Simulation summary

MACE-MPA-0 (machine-learned potential) run on Y₆As₂P₃Te (space group C2/m, No. 12) finished: E_form = -1.60 eV per atom
MS1 run on In₇P₂AsSb₄ (space group R3m, No. 160) (remark: doubtful: it includes the strain energy of another functional's geometry) finished: E_form = -0.13 eV per atom
HSE06 run on Au₃Ag₂MgLi (space group C2, No. 5) finished: E_form = -0.24 eV per atom
SCAN+rVV10 run on Ge₂BiSe₃ (space group C2/m, No. 12) (remark: doubtful: it includes the strain energy of another functional's geometry) finished: E_form = -0.08 eV per atom
PET-OMAD-S (machine-learned potential) run on ordered Hf₃Sn₀.₅Si₀.₅ (space group Pm-3, No. 200) finished: E_form = -0.28 eV per atom
N12 run on Hg₂SnPb₂Te₅ (space group R3m, No. 160) (remark: doubtful: it includes the strain energy of another functional's geometry) finished: E_form = -0.17 eV per atom
PBEsol run on CuHg₆ (space group R-3m, No. 166) finished: E_form = 0.10 eV per atom
PBEsol run on InAsS₂ (space group R-3m, No. 166) finished: E_form = -0.17 eV per atom
SevenNet-0 (machine-learned potential) run on RuV₅ (space group P4/mmm, No. 123) finished: E_form = -0.17 eV per atom
MACE-MPA-0 (machine-learned potential) run on NbTaLa₂O₈ (space group P-1, No. 2) finished: E_form = -3.35 eV per atom
HSE06 run on Li₅La (space group F-43m, No. 216) finished: E_form = 0.06 eV per atom
PBEsol run on Ni₄Ru₃FeNb₄Mg₄ (space group P-43m, No. 215) finished: E_form = -0.11 eV per atom